Computed values

Crystal  Space group  Case  Functional  Result  expt.
GaSc3N4  Cmmm  -1.5% biaxial strain parallel to (010)  PBEsol  lowest optical phonon frequency at Γ (imaginary shown as negative) 59.30 cm-1  -
SrZrO3  R3c  -  PBEsol  lowest optical phonon frequency at Γ (imaginary shown as negative) -46.82 cm-1  -
HgZn7S6Te2  P3m1  +3% biaxial strain in the (0001) plane  GW (G0W0 from r2SCAN)  calculated minimum direct band gap 1.312 eV  -
BN  P-6m2  +1.5% uniaxial strain parallel to [0001]  r2SCAN+rVV10  lattice constant a 2.500 Å; mass density 2.305 g cm⁻³; nearest-neighbor distance averaged over all atoms 1.444 Å; min. B–1NN distance 1.444 Å; longest center-to-vertex distance in the B coordination polyhedron 1.444 Å; mean ε_trans 0.001 %  unstrained BN (cubic (borazon), F-43m): density = 3.45 g/cm³ (single crystal); unstrained BN (α, hexagonal, P-6m2): a = 2.504, c = 6.661 Å